1. NiTe2 (nickel ditelluride) (R-3m): HSE06+D3(BJ) N(E) within ~0.2 eV of E_F 0.434 states/eV per atom, average Fermi velocity 5.963 10⁵ m/s
2. NbVN2 (Pmm2), +1.5% uniaxial strain along [010], other dimensions held: PBEsol N(E) within ~0.2 eV of E_F 0.141 states/eV per atom, energy relative to the unstrained structure 3.874 meV per atom, uniaxial stress (+ tensile, − compressive) 8.877 GPa
3. SrScIr2Ga2 (P-3m1): HSE06 N(E) within ~0.2 eV of E_F 0.247 states/eV per atom, modulus of rigidity (Hill average) 46.16 GPa, E_Hill 117.3 GPa, second-order elastic constant C11 197.7 GPa, second-order elastic constant C12 86.20 GPa, second-order elastic constant C13 34.36 GPa
4. V3TeSe5 (Cm), fixed Ta3TeSe5 cell: r2SCAN+D3(BJ) (remark: doubtful) N(E) within ~0.2 eV of E_F 0.437 states/eV per atom
5. CoPt4Ni3 (I4/mmm): WC N(E) within ~0.2 eV of E_F 1.414 states/eV per atom, spin polarization ratio near the Fermi energy -58.51 %, largest local spin magnetic moment μ_spin 1.895 Bohr magnetons
6. NiSi (nickel monosilicide) (Pmmn): HSE06 N(E) within ~0.2 eV of E_F 0.186 states/eV per atom, average Fermi velocity 8.411 10⁵ m/s
7. W3B4 (Immm): r2SCAN N(E) within ~0.2 eV of E_F 0.359 states/eV per atom
8. HfZrVS6 (R3), on the lattice of HfZrVSe6: r2SCAN+D3(BJ) N(E) within ~0.2 eV of E_F 0.427 states/eV per atom, spin polarization ratio near the Fermi energy 93.37 %, largest local spin magnetic moment μ_spin 1.238 Bohr magnetons
9. Ag5Au2 (C2/m), ε_biax = -1% in the (100) plane: PBEsol N(E) within ~0.2 eV of E_F 0.268 states/eV per atom, energy relative to the unstrained structure 1.748 meV per atom, mean biaxial stress (tension positive) -1.574 GPa
10. Y3Pd2In3 (P-62m): rMS-RPBEl N(E) within ~0.2 eV of E_F 0.575 states/eV per atom
11. Ag2CuNTe4 (I-4): r2SCAN N(E) within ~0.2 eV of E_F 0.312 states/eV per atom
12. HfSi3C2Ge2 (P-4m2): MS2 N(E) within ~0.2 eV of E_F 0.318 states/eV per atom